Calculated properties

With DFT (r2SCAN), we obtain for Ba₂O₄Th [Pbam, no. 55] (species: H2O) an energy liberated on incorporation of H₂O of 1.59 eV per molecule and a H₂O uptake by weight in the first reaction step of 6.3 %.